{"formula": "CsTlPaBr₆", "sg": "P-31c", "xc": "r²SCAN+rVV10", "ΔE_f [eV/atom]": -1.6}
{"formula": "HfIr3Zn2", "sg": "Cmmm", "xc": "DFT (r2SCAN)", "ΔE_f [eV/atom]": -0.6}
{"formula": "C5H7Br2ClN2O", "sg": "P21/c", "xc": "r²SCAN+rVV10", "ΔE_f [eV/atom]": -0.3}
{"formula": "La₃IrPd", "sg": "C2/m", "xc": "DFT (r2SCAN)", "ΔE_f [eV/atom]": -0.7}